Compound & Space group & Case & Theory & Remark & Result \\
\hline
Sc5Te8 & C2/m & neutral Sc vacancy (site 1 of 3), 26-atom cell & r2SCAN & - & average outward breathing displacement of the defect's nearest neighbours 0.005 angstrom; maximum host-atom displacement 0.141 angstrom \\
orthorhombic PtSiSb & Pbca, orthorhombic & neutral Si-site vacancy, 24-atom supercell & r2SCAN & - & average outward breathing displacement of the defect's nearest neighbours 0.011 angstrom; maximum host-atom displacement 0.452 angstrom \\
monoclinic Hf3TiC2N2 & C2/m, monoclinic & neutral C-site vacancy (next to 6 Hf), 48-atom supercell & r2SCAN & - & average outward breathing displacement of the defect's nearest neighbours 0.091 angstrom; maximum host-atom displacement 0.098 angstrom \\
trigonal intermetallic ScCu8Sn3 & P3m1, trigonal & neutral Cu on the Sn site (next to 12 Cu, 1 Sc and 3 Sn), 36-atom supercell & r2SCAN & - & average outward breathing displacement of the defect's nearest neighbours -0.074 angstrom; maximum host-atom displacement 0.359 angstrom \\
LiCaUF8 & I-4 & neutral F vacancy (3-fold site), 33-atom cell & PBEsol & doubtful: the result may have an error that comes from the set-up or the analysis & average outward breathing displacement of the defect's nearest neighbours 0.758 angstrom \\
monoclinic MgZn5S5Se & Cm, monoclinic & neutral S-site vacancy (site 4 of 5), 36-atom supercell & r2SCAN & - & average outward breathing displacement of the defect's nearest neighbours -0.236 angstrom; maximum host-atom displacement 0.553 angstrom \\
V3CrSnTe8 & R3m & neutral Te vacancy (next to 1 Cr, 1 Sn and 2 V), 26-atom cell & r2SCAN & - & average outward breathing displacement of the defect's nearest neighbours -0.042 angstrom; maximum host-atom displacement 0.499 angstrom \\
tetragonal intermetallic CaPtPdAl2 & P4/nmm, tetragonal & neutral Al on the Pt site, 40-atom supercell & r2SCAN & - & average outward breathing displacement of the defect's nearest neighbours 0.084 angstrom; maximum host-atom displacement 0.256 angstrom \\
tetragonal yttrium zirconium indium oxide (Y2ZrInO) & P4/mmm, tetragonal & neutral Y-site vacancy, 30-atom supercell & r2SCAN & - & average outward breathing displacement of the defect's nearest neighbours 0.038 angstrom; maximum host-atom displacement 0.163 angstrom \\
half-Heusler MgPtSn & - & neutral Mg-site vacancy, 24-atom supercell & r2SCAN & - & average outward breathing displacement of the defect's nearest neighbours 0.043 angstrom; maximum host-atom displacement 0.048 angstrom \\
Hf2Zr2SnS10 & P-1 & neutral Sn-on-Zr antisite, 30-atom cell & r2SCAN+D3(BJ) & - & average outward breathing displacement of the defect's nearest neighbours 0.000 angstrom; maximum host-atom displacement 0.172 angstrom \\
monoclinic Cd5B3O9F & Cm, monoclinic & neutral Cd-site vacancy (next to 2 F and 4 O), 36-atom supercell & r2SCAN & - & average outward breathing displacement of the defect's nearest neighbours 0.233 angstrom; maximum host-atom displacement 0.364 angstrom \\
monoclinic ordered Sn0.8Ge0.2Te & C2/m, monoclinic & neutral Sn on the Te site (site 3 of 3), 30-atom supercell & r2SCAN & - & average outward breathing displacement of the defect's nearest neighbours -0.140 angstrom; maximum host-atom displacement 0.278 angstrom \\
Ta4CN & C2/m & neutral N-on-C antisite, 36-atom cell & r2SCAN & - & average outward breathing displacement of the defect's nearest neighbours 0.003 angstrom; maximum host-atom displacement 0.007 angstrom \\
monoclinic potassium lithium hafnium selenide (K2Li2HfSe4) & C2/m, monoclinic & neutral Li-site vacancy, 27-atom supercell & r2SCAN & doubtful: the result may have an error that comes from the set-up or the analysis & average outward breathing displacement of the defect's nearest neighbours -0.025 angstrom \\
rhombohedral intermetallic SrPdZnGa & R3m, rhombohedral & neutral Sr-site vacancy, 32-atom supercell & r2SCAN & - & average outward breathing displacement of the defect's nearest neighbours -0.059 angstrom; maximum host-atom displacement 1.013 angstrom \\
chalcopyrite cadmium germanium diarsenide & - & neutral As on the Cd site, 32-atom supercell & r2SCAN & - & average outward breathing displacement of the defect's nearest neighbours -0.034 angstrom; maximum host-atom displacement 0.051 angstrom \\
tetragonal intermetallic CaLa3Pd12 & P4/mmm, tetragonal & neutral Pd-site vacancy (site 5 of 5), 32-atom supercell & r2SCAN & - & average outward breathing displacement of the defect's nearest neighbours -0.016 angstrom; maximum host-atom displacement 0.095 angstrom \\
Cs2PbCl6 & P-3 & neutral Cs vacancy, 27-atom cell & r2SCAN & - & average outward breathing displacement of the defect's nearest neighbours 0.035 angstrom; maximum host-atom displacement 0.054 angstrom \\
Ta11Mo5 & Pm & neutral Mo-on-Ta antisite (site 2 of 8), 32-atom cell & r2SCAN & doubtful: a label or description may not fit the structure that was computed & average outward breathing displacement of the defect's nearest neighbours -0.014 angstrom \\
monoclinic Bi2InSe4I & C2/m, monoclinic & neutral In on the Bi site, 24-atom supercell & r2SCAN & - & average outward breathing displacement of the defect's nearest neighbours -0.051 angstrom; maximum host-atom displacement 0.287 angstrom \\
tetragonal intermetallic Co2PdAl3 & P4/mmm, tetragonal & neutral Co-site vacancy, 24-atom supercell & r2SCAN & - & average outward breathing displacement of the defect's nearest neighbours -0.040 angstrom; maximum host-atom displacement 0.077 angstrom \\
monoclinic intermetallic Fe2Pt5Pd5 & C2/m, monoclinic & neutral Pd-site vacancy (next to 2 Fe, 4 Pd and 6 Pt), 36-atom supercell & r2SCAN & - & average outward breathing displacement of the defect's nearest neighbours -0.047 angstrom; maximum host-atom displacement 0.084 angstrom \\
orthorhombic intermetallic LaYRu2Zn & Imm2, orthorhombic & neutral Y-site vacancy, 30-atom supercell & r2SCAN & - & average outward breathing displacement of the defect's nearest neighbours -0.056 angstrom; maximum host-atom displacement 1.336 angstrom \\